Computed values

In-Ga-Zn oxide (amorphous, 1:3:6 metal atomic ratio), Zn atom (with a share of the trapped electrons; neighbours O at 1.91, 1.96 and 2.48 Å; nearest metal Ga at 2.51 Å; 1.54 Å from the defect) at an O vacancy holding one H (charge -1; as H on metal; the missing O was bonded to 1 In, 1 Ga and 2 Zn; nearest metals Zn at 1.5 Å, Ga at 1.7 Å, Zn at 2.0 Å, In at 2.6 Å and Ga at 3.5 Å) by HSE06 on r2SCAN geometries (remark: such values missed their lab check; a learned potential made the glass; metals trap two of the electrons, and in HSE06 such forms are almost never as stable as charge +1) => quadrupole coupling C_Q of ⁶⁷Zn 39.1 MHz, field-gradient asymmetry η 0.45
amorphous Ga-Zn oxide (Ga:Zn = 1:5), Zn atom (bonded to 5 O at 2.00 to 2.21 Å), defect-free, quenched sample 3 by DFT (r2SCAN) (remark: such values missed their lab check; a learned potential made the glass) => quadrupole coupling C_Q of ⁶⁷Zn 16.1 MHz, field-gradient asymmetry η 0.70